Computed values

α-cristobalite SiO2(101) with 4.9 single silanols per nm², etch step (*NH)(*O)2SiF + HF(g) + NH3(g) → (*NH)(*O)SiF2 + *OH + NH3(g) (HF breaking the Si-O back bond, with NH3 as the proton's relay; NH in place of one of the site's O neighbours), 1.63 nm² cell / r²SCAN+rVV10 (remark: not checked against measurements; a better way to the gas may need less) / desorption energy E_des of the volatile product 0.60 eV
Si(100)-(2×1) surface with every surface dimer terminated by one Cl per atom, etch step (*Si)GeCl3 + *Si-Cl → *Si-*Si + GeCl4(g), where the two that stay were already bonded before the step (GeCl4 leaving, with a neighbour's Cl; once the site has reacted with 2 Cl2; Ge in place of the reacting Si atom), 1.18 nm² surface cell / HSE06-D3(BJ)//r²SCAN+rVV10 (remark: r2SCAN+rVV10 missed its lab check on desorption; a better way to the gas may need less; includes the strain of a crowded layer) / ΔE_des of the gaseous product 0.47 eV
monoclinic HfO2(001) after amination, with 3.8 bridging NH2 and 3.8 bridging OH per nm², etch step *Hf + *NH2 + HBr(g) → *Hf-Br + NH3(g) (HBr turning NH2 into NH3), 1.06 nm² surface cell / HSE06-D3(BJ)//r²SCAN+rVV10 (remark: not checked against measurements; a better way to the gas may need less; the surface is metastable, as it has a lower form) / ΔE_des of the gaseous product 1.18 eV